DFT results

Ru5CuGa6 (Immm)
functional: r2SCAN meta-GGA
ε$_{2}$ at 3 eV excluding the intraband (Drude) term: 12
ε$_{2}$ at 5 eV excluding the intraband (Drude) term: 6.8

Fe3 Mg1 O12 P3 (#1)
functional: r2SCAN+U
largest magnetic moment from the spin density integrated over an atomic sphere: 3.81 Bohr magnetons

Cr(BF4)2 (C2/m)
functional: r2SCAN+U+rVV10
electric field gradient V$_{zz}$ at Cr: 8.87 ×10²¹ V/m²
EFG asymmetry parameter η at the Cr site: 0.41
magnitude of the Cr quadrupole coupling constant: 32.2 MHz
highest NQR transition frequency for Cr: 16.5 MHz
electric field gradient V$_{zz}$ at B: -0.77 ×10²¹ V/m²
EFG asymmetry parameter η at the B site: 0.80

Fe4 Ti1 V1 (#216)
functional: r2SCAN meta-GGA
Fe–Fe nearest-neighbor distance: 2.39 Å
nearest-neighbour Ti–Fe distance: 2.81 Å
nearest-neighbour V–Fe distance: 2.81 Å

Na$_{2}$Mg(SeO$_{4}$)$_{2}$·2H$_{2}$O (#2)
functional: r2SCAN meta-GGA
electron DOS effective mass: 0.55 m_0
electron effective density of states (Nc) at room temperature: 1e+19 cm⁻³
energy distance from the lowest conduction band to the next: 1.23 eV
hole eff. mass: 6.9 m_0
valence-band density-of-states effective mass: 7.2 m_0
N$_{v}$ at room temperature: 4.9e+20 cm⁻³

Eu3NbN4 (Fmm2)
functional: HSE06 hybrid DFT
computed band gap in one spin channel: 2.98 eV

CsLaZn2Cl8 (R-3)
functional: r2SCAN+rVV10
cesium 5p occupation number per atom: 6.0
cesium 5p band centre (filled states only, valence band top at zero): -5.99 eV
lanthanum 5d occupation number per atom: 1.5
lanthanum 4f occupation number per atom: 0.2
lanthanum 4f band centre (filled states only, valence band top at zero): -1.56 eV
zinc 3d occupation number per atom: 10

Au3 Ge4 Mg1 Sr2 (#115)
functional: r2SCAN meta-GGA
density of states at the Fermi level with spin-orbit coupling: 0.33 per eV per atom